Simulation summary

1. a-InGaZnO4 with OH (reconstructed), OH → Cl at 6.9 nm⁻², recoil ejection of ZnCl from the surface, E_kick = 13.2 eV away from the surface along its normal, on ZnCl as a whole incl. bridging ligands, single run, 3 Zn-O, 1 Zn-Cl and 2 Cl-Zn anchoring bonds, Zn 1.70 Å below the topmost atom, 1.16 nm² cell, 0 K: r2SCAN molecular dynamics (remark: a learned potential made the glass) net spin moment inside the atomic spheres of the ZnCl at 87.88 fs 0.00 μB, net spin moment inside the atomic spheres of the ZnCl at 104.1 fs 0.00 μB, net spin moment inside the atomic spheres of the ZnCl at 122.69 fs 0.00 μB, net spin moment inside the atomic spheres of the ZnCl at 147.45 fs 0.00 μB, net spin moment inside the atomic spheres of the ZnCl at 174.27 fs 0.21 μB, net spin moment inside the atomic spheres of the ZnCl at 208.25 fs 0.42 μB